Computed values

optB88-vdW predicts that tin incorporated on the silicon sublattice in trigonal Sc3CuZn3Si2 [P31m] (1/6 substitution) has an average DOS within approximately ±0.4 eV of the Fermi level of 0.339 states/eV per atom.
r²SCAN gives barium incorporated on the strontium sublattice (site 3 of 3) in orthorhombic Sr3CaFe4O12 [Amm2] (1/6 substitution) an average DOS within approximately ±0.4 eV of the Fermi level of 0.166 states/eV per atom, a spin polarization P close to the Fermi level of -5.57 %, a total spin magnetic moment of the cell of 30.68 μB and a max. atomic spin moment m_s of 3.274 μB.
LDA predicts that N substituting for B in AlB2-type PuB2 [P6/mmm] (1 in 24) (remark: not the ground state) has an average DOS within approximately ±0.4 eV of the Fermi level of 1.620 states/eV per atom, a spin polarization P close to the Fermi level of 66.33 %, a total spin magnetic moment of the cell of 45.34 μB and a max. atomic spin moment m_s of 3.562 μB.
r2SCAN+rVV10 predicts that zinc incorporated on the nickel sublattice (site 1 of 3) in monoclinic MgNi2O4 [C2/m] (1/8 substitution) (remark: doubtful: the average over energy may be far from the value at the Fermi level itself, and can even change the other way) has an average DOS within approximately ±0.4 eV of the Fermi level of 0.163 states/eV per atom.
GGA-PBEsol predicts that tin incorporated on the bismuth sublattice in triclinic Pd3Bi2MnO8 [P-1] (1/4 substitution) has an average DOS within approximately ±0.4 eV of the Fermi level of 0.179 states/eV per atom, a spin polarization P close to the Fermi level of -2.45 %, a total spin magnetic moment of the cell of 5.716 μB and a max. atomic spin moment m_s of 2.446 μB.
rVV10 gives trigonal Sn4S6SeTe [P3m1] an average DOS within approximately ±0.4 eV of the Fermi level of 0.211 states/eV per atom.
HSE gives cubic Cu3NiSe4 [P-43m] an average DOS within approximately ±0.4 eV of the Fermi level of 0.489 states/eV per atom and a highest phonon frequency at q = 0 for the cell used in the calculation of 239.6 cm-1.
vdW-DF-cx gives a neutral Te vacancy (site 1 of 4) in Ti2WMoTe8 [P-6m2] (48-atom cell) an average DOS within approximately ±0.4 eV of the Fermi level of 0.378 states/eV per atom.
LDA gives platinum incorporated on the iridium sublattice in rhombohedral Zr2V3Ir [R-3m] (x_Pt = 25%) (remark: doubtful: the average over energy may be far from the value at the Fermi level itself, and can even change the other way) an average DOS within approximately ±0.4 eV of the Fermi level of 0.928 states/eV per atom.
r2SCAN+rVV10 predicts that orthorhombic LaCoGe2Si [Fmm2] has an average DOS within approximately ±0.4 eV of the Fermi level of 0.350 states/eV per atom.
GGA-PBEsol gives copper incorporated on the nickel sublattice in tetragonal Zr4FeNi [I422] (1/4 substitution) an average DOS within approximately ±0.4 eV of the Fermi level of 1.236 states/eV per atom.
rVV10 gives manganese incorporated on the niobium sublattice in L21 NbRu2Al (1/8 substitution) an average DOS within approximately ±0.4 eV of the Fermi level of 0.181 states/eV per atom, a spin polarization P close to the Fermi level of 32.00 %, a total spin magnetic moment of the cell of 2.051 μB and a max. atomic spin moment m_s of 2.539 μB.
GGA-PBEsol gives zirconium incorporated on the nickel sublattice in Cu3Au-type Ni3Sn (1/24 substitution) an average DOS within approximately ±0.4 eV of the Fermi level of 0.652 states/eV per atom.
LDA gives manganese incorporated on the iron sublattice in tetragonal FeNi2W [P4/mmm] (x_Mn = 25%) an average DOS within approximately ±0.4 eV of the Fermi level of 0.827 states/eV per atom.
BEEF-vdW predicts that Pt substituting for Co in Co2FeAl [Fm-3m] (1 in 16) (remark: doubtful) has an average DOS within approximately ±0.4 eV of the Fermi level of 0.476 states/eV per atom and a spin polarization P close to the Fermi level of -20.55 %.
r2SCAN+rVV10 gives a neutral vacant germanium site in hexagonal Ti4AlGeC2 [P-6m2] (32 atoms/cell) an average DOS within approximately ±0.4 eV of the Fermi level of 0.465 states/eV per atom.
TM predicts that hafnium incorporated on the zirconium sublattice (next to 3 C and 3 N) in trigonal Zr2TiCN2 [P3m1] (1/8 substitution) has an average DOS within approximately ±0.4 eV of the Fermi level of 0.328 states/eV per atom.
BEEF-vdW gives tetragonal Ba2Nb5O9 [P4/mmm] an average DOS within approximately ±0.4 eV of the Fermi level of 0.202 states/eV per atom.
HISS gives gold incorporated on the palladium sublattice in cubic HfPdCuIn [F-43m] (1/8 substitution) an average DOS within approximately ±0.4 eV of the Fermi level of 0.237 states/eV per atom.
r²SCAN predicts that Ti substituting for Eu in EuBi2O4Br [P4/mmm] (1 in 4) has an average DOS within approximately ±0.4 eV of the Fermi level of 0.155 states/eV per atom, a spin polarization P close to the Fermi level of 90.79 %, a total spin magnetic moment of the cell of 18.98 μB and a max. atomic spin moment m_s of 6.291 μB.
GGA-PBEsol gives a neutral Sr interstitial in Sr6AuN [C2/m] (32-atom cell) an average DOS within approximately ±0.4 eV of the Fermi level of 0.808 states/eV per atom.
HSE06+D3(BJ) gives arsenic incorporated on the sulfur sublattice (site 1 of 8) in trigonal Hf2ZrNbS8 [P3m1] (1/24 substitution) an average DOS within approximately ±0.4 eV of the Fermi level of 0.199 states/eV per atom.
r2SCAN+D3(BJ)-ATM gives trigonal ordered PtSe1.2Te0.8 [P3m1] an average DOS within approximately ±0.4 eV of the Fermi level of 0.301 states/eV per atom.
rev-vdW-DF2 gives Pt4S2Se3Te3 [Pm] an average DOS within approximately ±0.4 eV of the Fermi level of 0.295 states/eV per atom.
r²SCAN gives a neutral vacant oxygen site (site 7 of 8) in triclinic CaV4O8 [P1] (26 atoms/cell) an average DOS within approximately ±0.4 eV of the Fermi level of 0.308 states/eV per atom, a spin polarization P close to the Fermi level of 99.47 %, a total spin magnetic moment of the cell of 14 μB and a max. atomic spin moment m_s of 1.552 μB.
TM predicts that monoclinic Sc3Hf2ZrN6 [C2/m] has an average DOS within approximately ±0.4 eV of the Fermi level of 0.243 states/eV per atom.
GGA-PBEsol gives Ag substituting for Rh (next to 8 Pt and 4 Rh) in Rh3Pt4Pd [C2/m] (1 in 12) an average DOS within approximately ±0.4 eV of the Fermi level of 1.525 states/eV per atom.
HSE predicts that barium incorporated on the lanthanum sublattice (13-fold site) in tetragonal Mg3La4Y [P4/mmm] (1/16 substitution) has an average DOS within approximately ±0.4 eV of the Fermi level of 0.971 states/eV per atom.
GGA-PBEsol predicts that tetragonal Rb2NaHgF6 [I4/m] has an average DOS within approximately ±0.4 eV of the Fermi level of 0.506 states/eV per atom.
r²SCAN predicts that hexagonal HfZrPd4In2 [P-6m2] has an average DOS within approximately ±0.4 eV of the Fermi level of 0.549 states/eV per atom.
LDA predicts that C14 Be2W [P6_3/mmc] has an average DOS within approximately ±0.4 eV of the Fermi level of 0.250 states/eV per atom.
r2SCAN+SOC predicts that a neutral vacant copper site (site 2 of 3) in monoclinic CaAg2Cu9 [C2/m] (36 atoms/cell) has an average DOS within approximately ±0.4 eV of the Fermi level of 0.310 states/eV per atom.